Computed values

## monoclinic Ca2MoO5 (C2), at a pressure of 6 GPa
HSEsol results
minimum optical phonon frequency ω_min at the Γ point (imaginary modes negative): 163.5 cm-1

## cubic TiPdZn2 (F-43m)
hybrid DFT (HSE06) results
computed VBM–CBM gap: 0.0 eV

## hexagonal TiClI3 (P6_3mc), at a pressure of 6 GPa
r²SCAN+D3(BJ) results
remark: without LO-TO splitting
highest optical phonon frequency at Γ: 475 cm-1

## tetragonal Sc2Hf2O5Se2 (I4/mmm)
r²SCAN+D3(BJ) results
static dielectric constant κ: 24

## Rb2In2PbSn (P4mm), +1.8% shear strain between [001] and [110]
DFT (PBEsol) results
remark: without LO-TO splitting
highest optical phonon frequency at Γ: 135 cm-1

## trigonal TaW4Ru (P-3m1)
hybrid DFT (HSE06) results
formation energy from the elements: 0.0 eV/atom

## orthorhombic Ti4NiAg (Cmmm)
DFT (r2SCAN) results
minimum optical phonon frequency ω_min at the Γ point (imaginary modes negative): -78.12 cm-1

## trigonal Hf3SSe5 (P3m1), at a pressure of 2 GPa
HSE06+D3(BJ) results
computed VBM–CBM gap: 1.0 eV

## anti-CdI2-type dititanium oxide, under uniaxial strain of +2% in the [1-100] direction
r²SCAN+D3(BJ)-ATM results
V/N: 12 Å³/atom

## trigonal YAl2S3 (P-3m1)
hybrid DFT (HSE06) results
near-Fermi-level density of states (DOS, window half-width ≈ 0.2 eV): 0.280 states/eV per atom
GH: 58.47 GPa
modulus of elasticity (Hill average): 143.0 GPa
C11: 164.4 GPa
C12: 41.28 GPa
C13: 54.54 GPa

## anatase hafnium oxide, under uniaxial strain of -1% in the [001] direction
DFT (LDA) results
computed VBM–CBM gap: 4.2 eV
lab value: unstrained HfO2 (monoclinic, P21/c): band gap 5.8 eV

## Y3Co2Zn (P4/mmm)
r²SCAN+rVV10 results
magnetic moment per atom: 0.2 μB per atom

## trigonal KRhTe2 (P-3m1)
hybrid DFT (HSE06) results
minimum optical phonon frequency ω_min at the Γ point (imaginary modes negative): 88.24 cm-1

## monoclinic TiNbMoSi6 (P2)
r²SCAN+SOC results
near-Fermi-level density of states (DOS, window half-width ≈ 0.2 eV): 0.308 states/eV per atom

## tetragonal ordered Au2Te0.5Se2.5 (I4/m)
DFT (PBEsol) results
remark: doubtful
avg. NN distance rNN: 2.653 angstrom

## tetragonal FrCs4HBr4 (I4/m), under uniaxial strain of -1.5% in the [100] direction
PET-MAD-S 1.6 (machine-learned potential) results
strain energy per atom: 0.321 meV atom⁻¹
σ_uniaxial (tensile > 0): -0.195 GPa